First-principles data

formula	case	functional	remark	result
bare Cu(111) surface	reaction Mn(EtCp)2 → C14H17Mn* + H* (by C-H scission; Mn(EtCp)2 = bis(ethylcyclopentadienyl)manganese), surface cell area 0.88 nm²	r2SCAN+rVV10	this method missed its lab check on barriers; crowded by its periodic images; includes a change of spin, on which the methods differ by about 1 eV	activation barrier (from the adsorbed state) 0.91 eV
clean TiN (100) facet	reaction NiCp2 → Ni(C5H5)* + C5H5* (NiCp2 = bis(cyclopentadienyl)nickel), surface cell area 1.16 nm²	rev-vdW-DF2//r2SCAN+rVV10	r2SCAN+rVV10 missed its lab check on barriers; from a constrained structure, not a true saddle	transition-state energy (relative to the separated reactants) -1.51 eV